Q: What does r²SCAN+rVV10 give for the reaction RuCp2 → C10H9Ru* + H* (dissociative adsorption) on clean Pt(111) (1.07 nm² surface cell) (remark: not checked against measurements; its electronic state is in doubt)?
A: The precursor-state adsorption energy before reaction (negative = bound) is -1.06 eV, the E_rxn (product vs. separated reactants) is -1.46 eV and the energy of reaction from isolated reactants to product, at the best site identified is -1.77 eV.

Task: estimate the rev-vdW-DF2//r²SCAN+rVV10 result for the etch step (*O)2SiF2 + COF2(g) → (*O)SiF3 + *OCOF (COF2 breaking the Si-O back bond) on (0001) face of alpha-quartz SiO2 bearing 9.7 fluorine atoms per square nanometer (1.44 nm² surface cell) (remark: not checked against measurements).
Answer: adsorption energy of the pre-reaction complex (negative if exothermic) -0.21 eV, energy of reaction (infinitely separated reactants to product) 0.68 eV and ΔEr for the best of the sites examined (separated reactants to product) 0.53 eV

Task: estimate the RPBE//r²SCAN+rVV10 result for the reaction SiH2(g) + H* → SiH3* (insertion in a surface bond) at a surface Si atom at a step's edge on hydrogen-passivated silicon (001) 2×1 surface having SB steps without rebonded edge atoms (4.73 nm² surface cell) (remark: not checked against measurements; a structure isn't fully relaxed).
Answer: precursor-state adsorption energy before reaction (negative = bound) -0.56 eV and E_rxn (product vs. separated reactants) -2.16 eV

Q: What does RPBE//r²SCAN+rVV10 give for the reaction PH3(g) → PH2* + H* (dissociative adsorption) at the two atoms of one dimer (bare Si and bare Si) on clean Si(001)-2×1, with one P atom in the nearest like top site that isn't bonded to the site (2.36 nm² cell) (remark: not checked against measurements; the adsorbed state is at another site)?
A: The precursor-state adsorption energy before reaction (negative = bound) is -0.73 eV.

Q: What does HSE06-D3(BJ)//r²SCAN+rVV10 give for the reaction AsH3(g) → AsH2* + H* (dissociative adsorption) at the two atoms of one dimer (bare Ge and bare Ge) on otherwise H-terminated Ge(001)-(2×1) (2.56 nm² surface cell) (remark: not checked against measurements)?
A: The precursor-state adsorption energy before reaction (negative = bound) is -0.90 eV and the E_rxn (product vs. separated reactants) is -2.02 eV.

Q: What does rev-vdW-DF2//r²SCAN+rVV10 give for the ligand transfer O* + CCl4 → O-CCl3* + Cl*, which hands Cl to a top Hf atom (originally bonded to 5 O) on bare a-HfO2 (1.19 nm² surface cell) (remark: not checked against measurements; one patch of a glass that a learned potential made)?
A: The adsorption energy of the unreacted molecule (negative = exothermic) is -0.72 eV and the product energy with respect to the separated reactants is -1.69 eV.

Q: What does rev-vdW-DF2//r²SCAN+rVV10 give for the etch step CH3Cl(g) → CH3 (on 1 O) + Cl (on 1 W) (CH3Cl breaking its C-Cl bond) on bare monoclinic WO3(001) (1.08 nm² cell) (remark: not checked against measurements)?
A: The adsorption energy of the unreacted molecule (negative = exothermic) is -0.58 eV and the product energy with respect to the separated reactants is -0.24 eV.

Q: What does rev-vdW-DF2//r²SCAN+rVV10 give for the reaction O-H* + TiCl4 → O-TiCl3* + HCl (first ligand exchange) on hydroxylated (0001) surface of α-Al2O3 with a bridging OH density of 15.3 nm⁻² (1.37 nm² surface cell) (remark: not checked against measurements)?
A: The precursor-state adsorption energy before reaction (negative = bound) is -0.88 eV, the energy change on going from the separated reactants to the separated products is -0.23 eV, the best-site reaction energy including product desorption, from separated reactants to separated products (best of the sites found) is -1.17 eV, the E(adsorbed products) − E(separated reactants), before desorption is -0.77 eV and the energy cost of desorbing the gaseous product from the surface is 0.54 eV.

Task: estimate the rev-vdW-DF2//r²SCAN+rVV10 result for the reaction SiMe3(NMe2) → SiMe3* + NMe2* (dissociative adsorption) on clean Ag(111) (1.15 nm² surface cell) (remark: not checked against measurements).
Answer: precursor-state adsorption energy before reaction (negative = bound) -0.63 eV and E_rxn (product vs. separated reactants) 0.85 eV

Task: estimate the r²SCAN+rVV10 result for the reaction AsH3(g) → AsH2* + H* (dissociative adsorption; AsH2 goes to the Ge atom and H to the Sn atom) at the two atoms of one dimer (bare Ge and bare Sn) on clean Ge(001)-2×1 (2.56 nm² cell) (remark: not checked against measurements).
Answer: precursor-state adsorption energy before reaction (negative = bound) -0.87 eV and E_rxn (product vs. separated reactants) -1.39 eV

Q: What does r²SCAN+rVV10 give for the reaction MoCl5 → MoCl4* + Cl* (dissociative adsorption) on bare TiN(100) (1.16 nm² cell) (remark: not checked against measurements; its electronic state is in doubt)?
A: The precursor-state adsorption energy before reaction (negative = bound) is -6.57 eV.

Q: What does rev-vdW-DF2//r²SCAN+rVV10 give for the reaction SiCl3CH3(g) → SiCl2CH3* + Cl* (dissociative adsorption; SiCl2CH3 goes to the C atom and Cl to the Si atom) at an atom of a step's edge and a top atom bonded to it (bare C and bare Si) on bilayer-stepped 4H-SiC(0001), otherwise H-saturated (2.62 nm² surface cell) (remark: not checked against measurements)?
A: The precursor-state adsorption energy before reaction (negative = bound) is -0.68 eV and the E_rxn (product vs. separated reactants) is -1.87 eV.

Task: estimate the rev-vdW-DF2//r²SCAN+rVV10 result for the ligand transfer F* + BCl3 → Cl* + BFCl2, which hands Cl to a top Ga atom (originally bonded to 3 F and 2 O; already with 2 Cl in place of as many F) on fluorinated β-Ga2O3(010), with 11.6 F per nm² (1.37 nm² cell) (remark: not checked against measurements; the surface is metastable, as it has a lower form).
Answer: adsorption energy of the unreacted molecule (negative = exothermic) -0.88 eV

Q: What does HSE06-D3(BJ)//r²SCAN+rVV10 give for the reaction NH3(g) + CH3* → NH2* + CH4(g) (exchange with a surface group; the molecule's H atom bonds to the surface group's C atom, and the rest of the molecule stays on the surface) at a surface Ga atom on otherwise clean Al0.25Ga0.75N(10-10) (a neighbouring N bears H, 1.29 nm² cell) (remark: not checked against measurements; one random arrangement of the alloy)?
A: The precursor-state adsorption energy before reaction (negative = bound) is -1.68 eV, the energy change on going from the separated reactants to the separated products is -0.40 eV, the E(adsorbed products) − E(separated reactants), before desorption is -0.70 eV and the energy cost of desorbing the gaseous product from the surface is 0.30 eV.

Task: estimate the r²SCAN+rVV10 result for the reaction SiH2Cl2(g) → SiHCl2* + H* (dissociative adsorption; SiHCl2 goes to the Ge atom and H to the Si atom) at the two atoms of one dimer (bare Si and bare Ge) on clean Si0.75Ge0.25(001)-(2×1) surface of a layer commensurate with the silicon lattice (−1.0% in-plane strain) (2.36 nm² surface cell) (remark: not checked against measurements; one random arrangement of the alloy).
Answer: precursor-state adsorption energy before reaction (negative = bound) -0.48 eV and E_rxn (product vs. separated reactants) -2.11 eV

Q: What does HSE06-D3(BJ)//r²SCAN+rVV10 give for the etch step Cl2(g) → Cl (on a further Si) + Cl (on a further Si), with the surface's Ge-Si and Ge-Si parted (the first reaction of Cl2 near the Ge-Ge back bond of (*Ge)2(*SiH)GeH) on Si0.5Ge0.5(100)-(2×1), with one H on each dimer atom (1.22 nm² surface cell) (remark: not checked against measurements; one random arrangement of the alloy)?
A: The adsorption energy of the unreacted molecule (negative = exothermic) is -0.30 eV.

Q: What does HSE06-D3(BJ)//r²SCAN+rVV10 give for the reaction B(C2H5)3(g) → B(C2H5)2* + C2H5* (dissociative adsorption; B(C2H5)2 goes to the N atom and C2H5 to the Ga atom) at two top atoms that surface each other across a trough (bare Ga and bare N) on bare GaN(10-10) (1.32 nm² surface cell) (remark: not checked against measurements)?
A: The precursor-state adsorption energy before reaction (negative = bound) is -1.79 eV and the E_rxn (product vs. separated reactants) is -2.04 eV.

Q: What does ωB97M-V//r²SCAN+rVV10 give for the ligand transfer F* + BCl3 → Cl* + BFCl2, which hands Cl to a top Zr atom (originally bonded to 6 F; already with 2 Cl in place of as many F) on (100)-oriented β-ZrF4 surface (1.54 nm² surface cell) (remark: not checked against measurements)?
A: The adsorption energy of the unreacted molecule (negative = exothermic) is -0.55 eV and the energy of the adsorbed products relative to the separated reactants, before desorption is 0.30 eV.

Task: estimate the rev-vdW-DF2//r²SCAN+rVV10 result for the reaction N-H* + SiI4 → N-SiI3* + HI (first ligand exchange) on β-Si3N4(0001) with 6.0 NH2 and 6.0 NH per nm² (1.50 nm² cell) (remark: not checked against measurements).
Answer: precursor-state adsorption energy before reaction (negative = bound) -0.45 eV, energy change on going from the separated reactants to the separated products -0.30 eV, E(adsorbed products) − E(separated reactants), before desorption -0.61 eV and energy cost of desorbing the gaseous product from the surface 0.31 eV

Task: estimate the r²SCAN+rVV10 result for the etch step CH3F(g) → CH3 (on 3 Ti) + F (on 3 Ti) (CH3F breaking its C-F bond) on clean Ti(0001) (1.19 nm² surface cell) (remark: not checked against measurements; r2SCAN+rVV10's magnetism here may be an artefact).
Answer: adsorption energy of the unreacted molecule (negative = exothermic) -0.41 eV and product energy with respect to the separated reactants -4.46 eV

Q: What does rev-vdW-DF2//r²SCAN+rVV10 give for the etch step HBr(g) → Br (on 1 Ti) + H (on 1 O) (HBr splitting its H-Br bond, starting over Ti and O) on fluorinated anatase TiO2(001), with 4.7 terminal F per nm² (1.28 nm² surface cell) (remark: not checked against measurements)?
A: The adsorption energy of the unreacted molecule (negative = exothermic) is -0.23 eV and the product energy with respect to the separated reactants is -0.62 eV.

Task: estimate the HSE06-D3(BJ)//r²SCAN+rVV10 result for the reaction AsH3(g) → AsH2* + H* (dissociative adsorption) at the two atoms of one dimer (bare As and bare As) on GaAs (001) (clean, c(4x4) beta reconstruction) (middle dimer in its block, cell area 1.28 nm²) (remark: not checked against measurements).
Answer: precursor-state adsorption energy before reaction (negative = bound) -0.43 eV